Computed values

beta-trisilicon tetranitride, carbon–hydrogen complex (C_N–Hᵢ), 3-fold Si-coordinated N site, mean distance 1.74 Å, total magnetic moment 1 μB for q = -1 and 0 μB for q = -2, metastable configuration for q = -1 | DD-r2SCAN (remark: one charge is never the lowest (negative U); the pair isn't bound at some charges; one vibration describes it poorly; such values missed their lab check) | electron–phonon coupling strength (Huang–Rhys factor) in charge state -1, from the geometry of charge state -2 7.6 | effective phonon energy at charge -1, -1/-2 configuration coordinate 216 meV | electron–phonon coupling strength (Huang–Rhys factor) in charge state -2, from the geometry of charge state -1 22 | effective phonon energy at charge -2, -1/-2 configuration coordinate 162 meV | emission linewidth at 0 K for hole capture by the -2 charge state 0.53 eV
amorphous In-Ga-Zn oxide (In:Ga:Zn = 1:2:1), Zn atom (bonded to 4 O; to 5 O without the defect; 2.51 Å from the defect) at an O vacancy with one H 3.9 Å away (charge -1; as H on metal; the missing O was bonded to 1 In, 2 Ga and 1 Zn; the metals nearest to the vacant site are Ga at 1.8 Å, In at 2.0 Å, In at 2.2 Å, Zn at 2.5 Å and In at 3.2 Å) | LAK on r2SCAN geometries (remark: such values missed their lab check; a learned potential made the glass; the structure isn't a minimum in HSE06; metals trap two of the electrons, and in HSE06 such forms are almost never as stable as charge +1) | ⁶⁷Zn quadrupole coupling constant (C_Q) 21.1 MHz